Computed values

formula	symmetry	system	functional	remark	result
CoPd3	Pm-3m	(111) surface	r2SCAN meta-GGA	on (111), nearest to Co and Pd	r²SCAN barrier height ΔE‡ for dissociating adsorbed H2O 0.88 eV; r2SCAN H2O(g) dissociative chemisorption barrier 0.31 eV; r2SCAN dissociative adsorption energy of H2O (adjacent fragments) -0.44 eV; TS energy for H2O bond scission calculated with the r2SCAN meta-GGA 0.31 eV
WIr intermetallic	Pmma, no. 51	(001) face	r2SCAN meta-GGA	on the W side of (001), O next to W, H to Ir and W	r²SCAN barrier height ΔE‡ for dissociating adsorbed H2O 0.31 eV; TS energy for H2O bond scission calculated with the r2SCAN meta-GGA -0.64 eV; r2SCAN dissociative adsorption energy of H2O (adjacent fragments) -1.92 eV
scandium hafnium nitride (ScHf2N3)	P-3m1, no. 164	(10-12) face	r2SCAN meta-GGA	on (10−12), O next to Sc, H to N and Sc	r²SCAN barrier height ΔE‡ for dissociating adsorbed H2O 0.21 eV; TS energy for H2O bond scission calculated with the r2SCAN meta-GGA -0.48 eV
(132)-oriented Sn9As6OS2 surface	Cm, no. 8	-	r2SCAN meta-GGA	on the Sn5As2S2 side of (132), O next to Sn, H to O	r²SCAN barrier height ΔE‡ for dissociating adsorbed H2O 0.17 eV; TS energy for H2O bond scission calculated with the r2SCAN meta-GGA -0.24 eV; r2SCAN dissociative adsorption energy of H2O (adjacent fragments) -0.50 eV
copper iridium sulfide (Cu3Ir3S8)	R-3m, no. 166	(0001) face	r2SCAN meta-GGA	on (0001), nearest to Cu and S	r²SCAN barrier height ΔE‡ for dissociating adsorbed H2O 1.09 eV; r2SCAN H2O(g) dissociative chemisorption barrier 0.35 eV; r2SCAN dissociative adsorption energy of H2O (adjacent fragments) 0.32 eV; TS energy for H2O bond scission calculated with the r2SCAN meta-GGA 0.35 eV
lithium platinum phosphide (Li2Pt3P)	P4332, no. 212	(111) face	r2SCAN meta-GGA	on the Li2Pt3P side of (111), O next to Li, H to Pt	r²SCAN barrier height ΔE‡ for dissociating adsorbed H2O 0.16 eV
Nb2CP	P63/mmc	(10-10) surface	r2SCAN meta-GGA	on (10−10), O next to Nb, H to Nb and P	r²SCAN barrier height ΔE‡ for dissociating adsorbed H2O 0.61 eV; TS energy for H2O bond scission calculated with the r2SCAN meta-GGA -0.27 eV
RhIrPt	P4/nmm	(001) surface	r2SCAN meta-GGA	on (001), next to Pt	r²SCAN barrier height ΔE‡ for dissociating adsorbed H2O 1.00 eV; r2SCAN H2O(g) dissociative chemisorption barrier 0.67 eV; r2SCAN dissociative adsorption energy of H2O (adjacent fragments) -0.05 eV; TS energy for H2O bond scission calculated with the r2SCAN meta-GGA 0.67 eV
hafnium gold aluminum nitride (Hf4Au3AlN2)	P-3m1, no. 164	(0001) face	r2SCAN meta-GGA	on (0001), O next to Al, H to Au	r²SCAN barrier height ΔE‡ for dissociating adsorbed H2O 0.34 eV; TS energy for H2O bond scission calculated with the r2SCAN meta-GGA -0.39 eV; r2SCAN dissociative adsorption energy of H2O (adjacent fragments) -1.24 eV
Rh2Ir3 intermetallic	I4/mmm, no. 139	(105) face	r2SCAN meta-GGA	on (105), next to Ir	r²SCAN barrier height ΔE‡ for dissociating adsorbed H2O 0.72 eV; r2SCAN H2O(g) dissociative chemisorption barrier 0.30 eV; r2SCAN dissociative adsorption energy of H2O (adjacent fragments) -0.26 eV; TS energy for H2O bond scission calculated with the r2SCAN meta-GGA 0.3 eV
zirconium gold nitride (Zr2AuN)	Cmcm, no. 63	(010) face	r2SCAN meta-GGA	on (010), O next to Zr, H to Au and Zr	r²SCAN barrier height ΔE‡ for dissociating adsorbed H2O 0.48 eV; TS energy for H2O bond scission calculated with the r2SCAN meta-GGA -0.19 eV; r2SCAN dissociative adsorption energy of H2O (adjacent fragments) -1.88 eV
CrPt4Ga2 intermetallic	P-1, no. 2	(010) face	r2SCAN meta-GGA	on (010), O next to Ga, H to Pt	r²SCAN barrier height ΔE‡ for dissociating adsorbed H2O 0.59 eV; r2SCAN H2O(g) dissociative chemisorption barrier 0.03 eV; r2SCAN dissociative adsorption energy of H2O (adjacent fragments) -0.65 eV; TS energy for H2O bond scission calculated with the r2SCAN meta-GGA 0.03 eV
barium calcium ruthenium oxide (BaCa2Ru2O7)	P42/mnm, no. 136	(001) face	r2SCAN meta-GGA	on (001), O next to Ca, H to Ca and O	r²SCAN barrier height ΔE‡ for dissociating adsorbed H2O 0.11 eV; TS energy for H2O bond scission calculated with the r2SCAN meta-GGA -1.04 eV
tantalum gold carbide (Ta6Au2C3)	R-3m, no. 166	(0001) face	r2SCAN meta-GGA	on (0001), next to Au	r²SCAN barrier height ΔE‡ for dissociating adsorbed H2O 1.42 eV
Ni2Pt8Cu3Zn2Al	P4/mmm	(101) surface	r2SCAN meta-GGA	on the NiPt4CuZnAl side of (101), O next to Al, H to Pt	r²SCAN barrier height ΔE‡ for dissociating adsorbed H2O 0.51 eV; TS energy for H2O bond scission calculated with the r2SCAN meta-GGA -0.12 eV
tantalum gallium carbide (Ta3GaC2)	P63/mmc, no. 194	(0001) face	r2SCAN meta-GGA	on the Ta side of (0001), nearest to Ta	r²SCAN barrier height ΔE‡ for dissociating adsorbed H2O 0.30 eV; TS energy for H2O bond scission calculated with the r2SCAN meta-GGA -0.46 eV
(001)-oriented Sn2Zn7MgPb2O8 surface	P1, no. 1	-	r2SCAN meta-GGA	on the MgO side of (001), O next to Mg, H to Mg and O	r²SCAN barrier height ΔE‡ for dissociating adsorbed H2O 0.24 eV; TS energy for H2O bond scission calculated with the r2SCAN meta-GGA -0.79 eV
Pd13Tl3 intermetallic	Amm2, no. 38	(111) face	r2SCAN meta-GGA	on the Pd7Tl side of (111), next to Pd	r²SCAN barrier height ΔE‡ for dissociating adsorbed H2O 1.06 eV; r2SCAN H2O(g) dissociative chemisorption barrier 0.64 eV; r2SCAN dissociative adsorption energy of H2O (adjacent fragments) 0.10 eV; TS energy for H2O bond scission calculated with the r2SCAN meta-GGA 0.64 eV
titanium silver carbide (Ti2AgC)	Pmmn, no. 59	(001) face	r2SCAN meta-GGA	on (001), O next to Ti, H to Ag and Ti	r²SCAN barrier height ΔE‡ for dissociating adsorbed H2O 0.41 eV; TS energy for H2O bond scission calculated with the r2SCAN meta-GGA -0.02 eV
iridium silicide (Ir3Si)	I4/mcm, no. 140	(101) face	r2SCAN meta-GGA	on (101), next to Ir	r²SCAN barrier height ΔE‡ for dissociating adsorbed H2O 0.80 eV; r2SCAN H2O(g) dissociative chemisorption barrier 0.16 eV; r2SCAN dissociative adsorption energy of H2O (adjacent fragments) -0.51 eV; TS energy for H2O bond scission calculated with the r2SCAN meta-GGA 0.16 eV
Ca3Ru2O7	Cmc21	(100) surface	r2SCAN meta-GGA	on (100), O next to Ca, H to Ca and O	r²SCAN barrier height ΔE‡ for dissociating adsorbed H2O 0.07 eV; TS energy for H2O bond scission calculated with the r2SCAN meta-GGA -0.95 eV
tantalum tin carbide (Ta3SnC2)	P63/mmc, no. 194	(0001) face	r2SCAN meta-GGA	on the Ta side of (0001), next to Ta	r²SCAN barrier height ΔE‡ for dissociating adsorbed H2O 0.43 eV; TS energy for H2O bond scission calculated with the r2SCAN meta-GGA -0.36 eV; r2SCAN dissociative adsorption energy of H2O (adjacent fragments) -2.68 eV
Ni5Pd2 intermetallic	Ibam, no. 72	(110) face	r2SCAN meta-GGA	on (110), O next to Ni, H to Ni and Pd	r²SCAN barrier height ΔE‡ for dissociating adsorbed H2O 0.94 eV; r2SCAN H2O(g) dissociative chemisorption barrier 0.37 eV; TS energy for H2O bond scission calculated with the r2SCAN meta-GGA 0.37 eV
(103)-oriented Sn10In12Mg2PTe23 surface	Imm2, no. 44	-	r2SCAN meta-GGA	on the MgIn9Sn2PTe11 side of (103), O next to Mg, H to P	r²SCAN barrier height ΔE‡ for dissociating adsorbed H2O 0.52 eV; TS energy for H2O bond scission calculated with the r2SCAN meta-GGA -0.28 eV
YSc2Rh intermetallic	Pnma, no. 62	(100) face	r2SCAN meta-GGA	on (100), next to Sc	r²SCAN barrier height ΔE‡ for dissociating adsorbed H2O 0.11 eV; TS energy for H2O bond scission calculated with the r2SCAN meta-GGA -0.76 eV
Ni21B6Sb2	Fm-3m	(111) surface	r2SCAN meta-GGA	on (111), nearest to Ni	r²SCAN barrier height ΔE‡ for dissociating adsorbed H2O 1.13 eV; r2SCAN H2O(g) dissociative chemisorption barrier 0.53 eV; r2SCAN dissociative adsorption energy of H2O (adjacent fragments) -0.64 eV; TS energy for H2O bond scission calculated with the r2SCAN meta-GGA 0.53 eV
Nb	Im-3m	(110) surface	r2SCAN meta-GGA	on (110)	r²SCAN barrier height ΔE‡ for dissociating adsorbed H2O 0.12 eV; r2SCAN dissociative adsorption energy of H2O (adjacent fragments) -3.09 eV; TS energy for H2O bond scission calculated with the r2SCAN meta-GGA -0.48 eV
Zn8FeGa3O9N3	P1	(010) surface	r2SCAN meta-GGA	on the ZnO side of (010), O next to Zn, H to O	r²SCAN barrier height ΔE‡ for dissociating adsorbed H2O 0.02 eV; r2SCAN dissociative adsorption energy of H2O (adjacent fragments) -1.27 eV; TS energy for H2O bond scission calculated with the r2SCAN meta-GGA -1.19 eV
(100)-oriented Cr3Si-type Nb3Sb surface	-	-	r2SCAN meta-GGA	on (100), next to Nb	r²SCAN barrier height ΔE‡ for dissociating adsorbed H2O 0.37 eV; TS energy for H2O bond scission calculated with the r2SCAN meta-GGA -0.45 eV; r2SCAN dissociative adsorption energy of H2O (adjacent fragments) -2.31 eV
Co3Ir4Al	P4/mmm	(112) surface	r2SCAN meta-GGA	on (112), O next to Al, H to Ir	r²SCAN barrier height ΔE‡ for dissociating adsorbed H2O 0.49 eV; TS energy for H2O bond scission calculated with the r2SCAN meta-GGA -0.01 eV
copper gallium sulfide (Cu2GaS3)	Cc, no. 9	(31-1) face	r2SCAN meta-GGA	on the second side of (31−1), nearest to Ga and S	r²SCAN barrier height ΔE‡ for dissociating adsorbed H2O 0.55 eV; TS energy for H2O bond scission calculated with the r2SCAN meta-GGA -0.39 eV; r2SCAN dissociative adsorption energy of H2O (adjacent fragments) -0.59 eV